First-principles data

In3GaTe4 in R3m by r²SCAN+D3(BJ) => lowest zone-centre optic mode frequency (negative when imaginary) 15.93 1/cm
ZrNbGe₂Sb₂ in P4mm, no. 99 by r2SCAN => c-axis resistivity–mean free path product 83.73 10⁻¹⁶ Ω m²